formula & system & theory & remark & quadrupole coupling C_Q of ⁶⁷Zn [MHz] \\
\hline
amorphous InGaZnO$_{4}$ quenched at 3 K/ps & Zn atom (bonded to 4 O; 2.89 Å from the defect) at interstitial H (charge +1; as a hydroxyl; nearest metals Ga at 2.5 Å, Ga at 2.6 Å, In at 2.6 Å, In at 2.7 Å and In at 2.7 Å) & HSE06 on r2SCAN geometries & such values missed their lab check; a learned potential made the glass; the sign means little, as η is near 1 & -28.9 \\